Computed values

r²SCAN+rVV10 gives the reaction Hf-N + HF → Hf-F + H-N of one molecule with one Hf-N bond in amorphous Hf2Si2O5N2 (at one 2.09 Å bond picked for a low transition state, with the attacked Hf bonded to 3 O and 3 N, and the leaving N to 1 Si and 2 Hf at angles of 111° and 122° to the bond, in the product) (remark: a learned potential made the glass; other bonds change too; the molecule falls apart with no barrier; the attacked bond doesn't fully break) an interatomic distance from the attacked Hf center to the leaving-group N of 2.27 Å, a Hf–F_mol distance at the attacked Hf of 2.21 Å, a F(molecule)–H(transferred) distance of 3.56 Å and a N(leaving)–H(transferred) distance of 1.04 Å.